At the ωB97M-V/C-PCM//B3LYP-D4 level, the aqueous cleavage of the Si-O bond of Si(OSiH3)2F-OSiH3 (a cluster model of SiO2) by H2F3⁻ (3 further explicit waters, etchant at 1 mol/L, associative path) (remark: this method missed its lab check) shows a Gibbs free energy barrier at 25 °C (largest rise from the reactants or any preceding minimum) of 58.8 kJ/mol and a log10 of the Eyring rate constant per bond (s⁻¹) at 25 °C and 1 M etchant of 2.5.
At the r²SCAN-D4/SMD//B3LYP-D4 level, the aqueous oxidation of the Si-H bond of Si(OH)-H on an edge of a ten-atom cage cut from silicon and capped with H, as on a (100) face (a cluster model of silicon) by HO2⁻ (with 3 extra water molecules treated explicitly, 1 mol L⁻¹ etchant, oxidation via a multistep mechanism) (remark: this method missed its lab check) shows a Gibbs free energy barrier at 25 °C (largest rise from the reactants or any preceding minimum) of 39.3 kJ/mol and a log10 of the Eyring rate constant per bond (s⁻¹) at 25 °C and 1 M etchant of 5.9.
At the ωB97M-V/SMD//B3LYP-D4 level, Si–Ge bond oxidation by peracetic acid in water (SiH(SiH$_{3}$)$_{2}$–GeH$_{3}$ cluster model of SiGe) (3 extra explicit waters, c(etchant) = 1 mol/L, oxidation in one step) (remark: this method missed its lab check; ωB97M-V's barriers for Ge and SiGe are far above those from measured etch rates) shows a Gibbs free energy barrier at 25 °C (largest rise from the reactants or any preceding minimum) of 126.2 kJ/mol, a log10 of the Eyring rate constant per bond (s⁻¹) at 25 °C and 1 M etchant of -9.3 and a dilute-limit log k at 25 °C (k = second-order Eyring rate constant per bond in M⁻¹ s⁻¹) of -9.3.
At the LC-ωPBE-D3(BJ)/SMD//B3LYP-D4 level, Ge–Te bond oxidation in GeH$_{2}$(OH)-TeGeH$_{3}$ (GeTe cluster model) by aqueous H$_{2}$O$_{2}$ (3 additional explicit water molecules, 1 M etchant, stepwise oxidation, alternative to the lowest pathway found) (remark: this method missed its lab check) shows a Gibbs free energy barrier at 25 °C (largest rise from the reactants or any preceding minimum) of 145.2 kJ/mol.
According to PBE0-D3(BJ)/SMD//B3LYP-D4, the splitting of the silicon model compound Si(SiH$_{3}$)F$_{2}$-SiH$_{3}$ at the Si-Si bond by the F⁻ anion in water (3 extra explicit H2O, [etchant] = 1 M, associative alternative to the lowest pathway found) (remark: this method missed its lab check; rough, as a constrained structure stands in for a saddle) has a Gibbs free energy barrier at 25 °C (largest rise from the reactants or any preceding minimum) of 64.5 kJ/mol.
At the r²SCAN-D4/SMD//B3LYP-D4 level, neutral Si–O bond hydrolysis in SiF$_{3}$–OSiF$_{3}$ (SiO$_{2}$ cluster model) in water (pure water, 3 explicit water molecules added, via the associative pathway) (remark: this method missed its lab check) shows a free energy of activation ΔG$_{act}$ (25 °C, max. rise from reactants or any prior minimum, even off-path) of 24.5 kJ/mol and a log10 of the pseudo-first-order Eyring rate constant per bond in s⁻¹ at 25 °C in pure water of 8.5.
At the ωB97M-V/SMD//B3LYP-D4 level, hydrolytic cleavage of the silicon–oxygen bond of the SiO$_{2}$ model compound Si(OH)$_{3}$-OSi(OH)F$_{2}$ facilitated by aqueous H$_{3}$PO$_{4}$ (associative pathway, 3 additional explicit waters, etchant concentration 1 mol/L) (remark: this method missed its lab check) shows a Gibbs free energy barrier at 25 °C (largest rise from the reactants or any preceding minimum) of 76.1 kJ/mol, a log10 of the Eyring rate constant per bond (s⁻¹) at 25 °C and 1 M etchant of -0.5 and a dilute-limit log k at 25 °C (k = second-order Eyring rate constant per bond in M⁻¹ s⁻¹) of -0.3.
According to LC-ωPBE-D3(BJ)/SMD//B3LYP-D4, H$_{3}$PO$_{4}$-induced splitting of Ge(OH)$_{3}$-OGe(OH)$_{3}$ (GeO$_{2}$ model cluster) at its Ge–O bond under aqueous conditions (associative pathway, 3 additional explicit waters, etchant concentration 1 mol/L) (remark: this method missed its lab check) has a Gibbs free energy barrier at 25 °C (largest rise from the reactants or any preceding minimum) of 38.4 kJ/mol and a log10 of the Eyring rate constant per bond (s⁻¹) at 25 °C and 1 M etchant of 6.1.
At the PBE0-D3(BJ)/SMD//B3LYP-D4 level, the reaction Si(OH)$_{3}$-OTi(OH)$_{3}$ + HF$_{2}$⁻ (aqueous Si–O cleavage, Ti silicate cluster model) (3 extra explicit H2O, [etchant] = 1 M, associative alternative to the lowest pathway found) (remark: this method missed its lab check; the metal has fewer neighbors than in many solids, so may react far more easily than its film; the metal may hold too few waters; forms with a further bridge, which can be much lower, were left out) shows a Gibbs free energy barrier at 25 °C (largest rise from the reactants or any preceding minimum) of 59.9 kJ/mol.
According to LC-ωPBE-D3(BJ)/SMD//B3LYP-D4, Si-O bond cleavage in Si(OH)$_{3}$-OH by H$_{2}$PO$_{4}$⁻ in aqueous solution (associative pathway, 3 additional explicit waters, etchant concentration 1 mol/L) (remark: this method missed its lab check) has a Gibbs free energy barrier at 25 °C (largest rise from the reactants or any preceding minimum) of 55.3 kJ/mol and a log10 of the Eyring rate constant per bond (s⁻¹) at 25 °C and 1 M etchant of 3.1.
According to ωB97M-V/C-PCM//B3LYP-D4, aqueous Si-N scission with F⁻ as the etching species (Si(OH)$_{3}$-N(CH$_{3}$)$_{2}$ cluster for SiCN) (associative pathway, 3 additional explicit waters, etchant concentration 1 mol/L) (remark: this method missed its lab check; ωB97M-V's Si-N barriers are far below those from measured etch rates) has a Gibbs free energy barrier at 25 °C (largest rise from the reactants or any preceding minimum) of 51.8 kJ/mol and a log10 of the Eyring rate constant per bond (s⁻¹) at 25 °C and 1 M etchant of 3.7.
At the PBE0-D3(BJ)/SMD//B3LYP-D4 level, HF$_{2}$⁻-mediated Si–N bond breaking in the Si(NHSiH$_{3}$)(OH)$_{2}$-NHSiH$_{3}$ cluster model of silicon nitride in water (associative pathway, 3 additional explicit waters, etchant concentration 1 mol/L) (remark: this method missed its lab check; ωB97M-V's Si-N barriers are far below those from measured etch rates) shows a Gibbs free energy barrier at 25 °C (largest rise from the reactants or any preceding minimum) of 58.8 kJ/mol and a log10 of the Eyring rate constant per bond (s⁻¹) at 25 °C and 1 M etchant of 2.5.
At the ωB97M-V/SMD//B3LYP-D4 level, the HF/H$_{3}$O⁺ pathway for Si–O cleavage of the SiO_xN_y model cluster Si(NH$_{2}$)$_{3}$-OSiH$_{3}$ in water (microsolvated by 3 additional H2O, c(preassociated etchant) = 1 mol/L, competing associative path, not the lowest path found) (remark: this method missed its lab check) shows a Gibbs free energy barrier at 25 °C (largest rise from the reactants or any preceding minimum) of 98.0 kJ/mol.
At the ωB97M-V/C-PCM//B3LYP-D4 level, H$_{3}$PO$_{4}$-induced splitting of Si(OH)$_{3}$-NHBH$_{2}$ (SiBN model cluster) at its Si–N bond under aqueous conditions (3 extra explicit H2O, [etchant] = 1 M, direct route, no adduct) (remark: this method missed its lab check; ωB97M-V's Si-N barriers are far below those from measured etch rates) shows a Gibbs free energy barrier at 25 °C (largest rise from the reactants or any preceding minimum) of 101.0 kJ/mol and a log10 of the Eyring rate constant per bond (s⁻¹) at 25 °C and 1 M etchant of -4.9.
At the ωB97M-V/C-PCM//B3LYP-D4 level, the Si–Br bond-breaking reaction of SiH$_{3}$-Br with HF in water (3 additional explicit H₂O, etchant at 1 mol L⁻¹, alternative pathway (direct, no adduct) rather than the lowest found) (remark: this method missed its lab check) shows a Gibbs free energy barrier at 25 °C (largest rise from the reactants or any preceding minimum) of 28.9 kJ/mol.
According to r²SCAN-D4/SMD//B3LYP-D4, the aqueous cleavage of the Ga-N bond of Ga(OH)2(H2O)-NHGa(OH)2(H2O) (a cluster model of GaN) by two HF (3 further explicit waters, etchant at 1 mol/L, its parts already together, a path on which the metal first binds the new group) (remark: this method missed its lab check; rough, as its top isn't a saddle; the metal has fewer neighbors than in many solids, so may react far more easily than its film; the metal may hold too few waters; ωB97M-V's barriers on metals are below measured ones; forms with a further bridge, which can be much lower, were left out) has a Gibbs free energy barrier at 25 °C (largest rise from the reactants or any preceding minimum) of 68.3 kJ/mol and a log10 of the Eyring rate constant per bond (s⁻¹) at 25 °C and 1 M preassociated etchant of 0.8.